Pd₅Ag₂Au (Cmmm) / DFT-LDA / calculated band-gap energy 0.00 eV